crystal; symmetry; case; functional; remark; isotropic ³¹P hyperfine coupling constant [MHz]; axial hyperfine parameter b of phosphorus-31 (with A∥ = a + 2b) [MHz]
ZB InP; -; nearest-neighbor Sn_In–V_P pair, charge +1, spin 1/2, about Cs symmetry, nucleus: P with 3 In at 2.57 Å and 1 Sn at 2.61 Å, 4.83 Å from the atom with the most spin; HSE06; "this charge is never the stable one; the isotropic part lacks core polarization"; 71.3; 8.66
zinc-blende GaP; F-43m; Si on Ga's site next to a vacancy of Ga, charge +1, spin 3/2, about Cs symmetry, nucleus: P with 4 Ga at 2.36 to 2.37 Å, 3.79 Å from the atom with the most spin, mean of 2 alike; r2SCAN on HSE06 geometries; "the ground state is unsure; the isotropic part lacks core polarization"; 15.0; 6.83
wurtzite GaN; P63mc; F on N's site next to P on N's site, charge +1, spin 1/2, about C1 symmetry, nucleus: P with 4 Ga at 2.22 to 2.25 Å, part of the defect, 2.23 Å from the atom with the most spin; r2SCAN on HSE06 geometries; "this charge is never the stable one; the isotropic part lacks core polarization"; 30.6; 9.54